PBEsol run on La₂ScAlO₆ (C2/m, no. 12) finished: conduction-band effective mass = 0.95 m_e
evGW0@r2SCAN run on NaLiCrO₄ (I4̄, no. 82) finished: computed E_gap = 6.97 eV
PBEsol run on Rb₂MgCdF₆ (Fm3̄m, no. 225), +2% (001) biaxial strain finished: conduction-band effective mass = 0.51 m_e
r²SCAN run on PdAgSn6 (R-3), on the lattice of NiAgSn6 finished: computed E_gap = 0.00 eV
PBEsol run on In₂YAl₂N₅ (I4̄m2, no. 119) finished: conduction-band effective mass = 0.16 m_e
PBEsol+D3(BJ) run on Ca4CdPb2 (R-3m) finished: enthalpy of formation = -0.55 eV per atom
PBEsol run on HgIrF₆ (R3̄, no. 148) finished: frequency of the lowest Γ-point optical mode (negative values denote imaginary frequencies) = 94.89 cm⁻¹
r²SCAN run on TaMoS₂Se₂, sheet, uniaxially strained by +4% along a shortest lattice vector, transverse dimensions unchanged finished: mean NN distance = 2.481 angstrom, thickness t measured between outermost atomic centres = 3.162 angstrom, distance from molybdenum to the closest atom in its first coordination shell = 2.426 angstrom, longest Mo bond length in the first coordination shell = 2.572 angstrom